First-principles data

formula & case & functional & remark & result \\
\hline
clean Si(001)-(2×1) & reaction SiH2Br2(g) → SiH2Br* + Br* (dissociative adsorption; the two halves go to the two atoms of one dimer) at whichever two nearby dimer atoms give the lowest path (bare Si and bare Si), 2.36 nm² simulation cell & rev-vdW-DF2//r2SCAN+rVV10 & r2SCAN+rVV10 missed its lab check on barriers & activation energy from the adsorbed state 0.13 eV; overall reaction barrier, maximum energy rise from any state to a subsequent state 0.13 eV \\
β-Si3N4(0001) with 6.0 NH2 and 6.0 NH per nm² & reaction N-H* + ZnMe2 → N-ZnMe* + CH4 (first ligand exchange), 1.50 nm² cell & HSE06-D3(BJ)//r2SCAN+rVV10 & r2SCAN+rVV10 missed its lab check on barriers & activation energy from the adsorbed state 1.36 eV; transition state energy E$_{TS}$ referenced to the non-interacting reactants 0.73 eV; reverse barrier from the adsorbed products 1.71 eV; overall barrier E$_{b}$ (biggest climb from any state to a downstream state, up to and including desorption) 1.36 eV \\
F-terminated Si$_{0.5}$Ge$_{0.5}$(100)-(2×1) surface with one F per dimer atom & etch step F(g) → F (on the site's own Si), with the surface's Si-Si parted (the first reaction of F• near the Si-Ge dimer bond of (*GeF)(*Si)2SiF), site Si initially bonded to F (1.59 Å), Si (2.35 Å), Si (2.36 Å) and Ge (2.47 Å), 1.22 nm² cell & rev-vdW-DF2//r2SCAN+rVV10 & r2SCAN+rVV10 missed its lab check on barriers; a barrierless path may exist; a lower path may exist; another bond may react more easily; its electronic state is in doubt; one random arrangement of the alloy; semilocal DFT tends to lower or remove radicals' barriers; the etchant has already bound at the start; the saddle may be that of another motion & E$_{a}$ (relative to an intermediate) 0.63 eV; apparent activation barrier relative to the separated reactants -3.26 eV \\
Ge(111) surface with each topmost Ge atom bonded to one H atom & etch step (*Ge)SiH3 + H2O(g) → *GeH + SiH3(OH)(g) (H2O breaking the last Si-Ge back bond), lateral cell size: 1.25 nm² & HSE06-D3(BJ)//r2SCAN+rVV10 with a ωB97M-V cluster correction & r2SCAN+rVV10 missed its lab check on barriers & activation energy from the adsorbed state 1.31 eV; transition state energy E$_{TS}$ referenced to the free reactants 1.18 eV; reverse barrier from the adsorbed products 1.78 eV; max(E$_{later}$ − E$_{earlier}$) over all pairs of states on the reaction pathway, desorption included 1.31 eV \\
uncovered Cu(111) surface & reaction AlMe2(OiPr) → AlMe(OiPr)* + Me* (dissociative adsorption), 0.88 nm² simulation cell & r2SCAN+rVV10 & this method missed its lab check on barriers & activation energy from the adsorbed state 0.32 eV; relative energy of the transition state (zero = separated reactants) -1.24 eV; barrier for the reverse reaction 0.24 eV; overall reaction barrier, maximum energy rise from any state to a subsequent state 0.32 eV \\
bare In0.5Ga0.5As(110) & etch step *Ga + *AsH2 + HBr(g) → *Ga-Br + AsH3(g) (HBr turning AsH2 into AsH3, with its Br going to Ga; once the site has reacted with 2 HBr), 1.46 nm² cell & HSE06-D3(BJ)//r2SCAN+rVV10 & not checked against measurements; a lower path may exist; the alloy is an ordered stand-in & ΔE‡ relative to the initial state of the path 0.85 eV; transition state energy E$_{TS}$ referenced to the free reactants 0.03 eV; reverse barrier from the adsorbed products 0.08 eV \\
α-cristobalite SiO2(101) with 4.9 single silanols per nm² & reaction O-La(iPrCp)2* + H2O + H2O → O-La(iPrCp)(OH)* + iPrCpH + H2O (co-reactant's ligand exchange; following O-H* + La(iPrCp)3 → O-La(iPrCp)2* + iPrCpH; the grafted La is bonded to two O and two OH of the surface), 1.63 nm² cell & r2SCAN+rVV10 & this method missed its lab check on barriers; a higher saddle may lie on the way & activation energy from the adsorbed state 1.45 eV; transition state energy E$_{TS}$ referenced to the non-interacting reactants -0.27 eV; reverse barrier from the adsorbed products 0.74 eV; overall barrier E$_{b}$ (biggest climb from any state to a downstream state, up to and including desorption) 2.21 eV \\
otherwise adsorbate-free InAs(110) surface & reaction Al(CH3)2* → AlCH3* + CH3* (decomposition of an adsorbed fragment; the group's CH3 moves to a surface In atom that is bonded to its site, and its Al atom bonds to a surface As atom that is two bonds from its site) at two bonded surface atoms (In-CH3 and As-Al(CH3)2), 1.57 nm² simulation cell & r2SCAN+rVV10 & this method missed its lab check on barriers; the surface rearranged as it relaxed & E$_{a}$ (relative to the path's starting point) 0.88 eV; barrier for the reverse reaction 0.33 eV \\
hydroxylated α-Al$_{2}$O$_{3}$(0001) surface bearing 15.3 bridging OH per nm² & reaction O-Al(OMe)2* + H2O → O-Al(OH)(OMe)* + MeOH (co-reactant's ligand exchange; following O-H* + Al(OMe)3 → O-Al(OMe)2* + MeOH; the grafted Al is bonded to one O and two OH of the surface), computational cell spanning 1.37 nm^2 & HSE06-D3(BJ)//r2SCAN+rVV10 & r2SCAN+rVV10 missed its lab check on barriers & activation energy from the adsorbed state 0.40 eV; transition state energy E$_{TS}$ referenced to the non-interacting reactants -0.23 eV; reverse barrier from the adsorbed products 0.09 eV; overall barrier E$_{b}$ (biggest climb from any state to a downstream state, up to and including desorption) 0.70 eV \\
hydroxylated monoclinic ZrO$_{2}$(001), with 7.5 bridging OH per nm² & reaction O-AlMeCl* + H2O → O-AlCl(OH)* + CH4 (co-reactant's ligand exchange; following O-H* + AlMe2Cl → O-AlMeCl* + CH4; the grafted Al is bonded to two O and one OH of the surface), computational cell spanning 1.07 nm^2 & r2SCAN+rVV10 & this method missed its lab check on barriers; a higher saddle may lie on the way; the barrier may be largely the molecule's release from another site & activation energy from the adsorbed state 1.09 eV; transition state energy E$_{TS}$ referenced to the non-interacting reactants 0.02 eV; reverse barrier from the adsorbed products 1.91 eV \\
hydroxylated monoclinic HfO$_{2}$(001), with 7.6 bridging OH per nm² & reaction O-H* + SiH3(NiPr2) → O-SiH3* + HNiPr2 (first ligand exchange), computational cell spanning 1.06 nm^2 & r2SCAN+rVV10 & this method missed its lab check on barriers; other bonds change too & forward barrier relative to an intermediate 0.31 eV; transition state energy E$_{TS}$ referenced to the non-interacting reactants -1.01 eV; reverse barrier from the adsorbed products 0.62 eV; overall barrier E$_{b}$ (biggest climb from any state to a downstream state, up to and including desorption) 0.78 eV \\
hydroxylated wurtzite ZnO(0001), with 5.6 bridging OH per nm² & etch step *Zn + *OH + HF(g) + NH3(g) → *Zn-F + H2O(g) + NH3(g) (HF turning OH into H2O, with NH3 as the proton's relay), 1.08 nm² cell & r2SCAN+rVV10 & not checked against measurements; a higher saddle may lie on the way; a lower path may exist; the polar slab has an unscreened field; the saddle covers only a later part of the step & ΔE‡ relative to the initial state of the path 0.02 eV; transition state energy E$_{TS}$ referenced to the free reactants -1.97 eV \\
otherwise H-covered diamond(110) & reaction CH3* + H* → CH4(g) (recombinative desorption) at two bonded surface atoms (C-CH3 and C-H), 1.07 nm² cell & RPBE//r2SCAN+rVV10 & r2SCAN+rVV10 missed its lab check on barriers; a higher saddle may lie on the way; the saddle covers only part of the step & E$_{a}$ (relative to the path's starting point) 2.62 eV; reverse barrier from the adsorbed products 1.38 eV \\
otherwise H-covered 3C-SiC(001)-2×1 & reaction GeH4(g) → GeH3* + H* (dissociative adsorption) at the two atoms of one dimer (bare Si and bare Si), 1.52 nm² simulation cell & r2SCAN+rVV10 & this method missed its lab check on barriers & activation energy from the adsorbed state 0.20 eV; relative energy of the transition state (zero = separated reactants) -0.33 eV; barrier for the reverse reaction 2.89 eV; overall reaction barrier, maximum energy rise from any state to a subsequent state 0.20 eV \\
Ta(110) with 0.8 F per nm² on its terrace & etch step *TaF + *F → TaF2(g) (the Ta is an adatom, and takes F from the terrace), 1.23 nm² cell & rev-vdW-DF2//r2SCAN+rVV10 & not checked against measurements; a higher saddle may lie on the way; its electronic state is in doubt & ΔE‡ 0.56 eV \\